Computed values

According to HSE06 hybrid DFT, CaGa2S3Se (P1, No. 1) has a compression modulus of 28 GPa.
At the SevenNet-l3i5 (machine-learned potential) level, TbGeBi (Cmcm, No. 63) shows a compression modulus of 62 GPa.
At the DFT (PBEsol) level, YScGa (P4/nmm, No. 129) shows a compression modulus of 66 GPa.
According to DFT (PBEsol), ordered BaZr0.5Ti0.5S3 (Fm-3m, No. 225) has a compression modulus of 80 GPa.
At the MACE-MPA-0 (machine-learned potential) level, InGa4AlSb6 (P3m1, No. 156) shows a compression modulus of 47 GPa.
At the DFT (PBEsol) level, AgPbBi (C2/m) shows a compression modulus of 60 GPa.
According to DFT (PBEsol), MgZnIn4O8 (F-43m) has a compression modulus of 145 GPa.
According to DFT (PBEsol), ordered In0.5Al1.5O3 (Cm, No. 8) has a compression modulus of 166 GPa.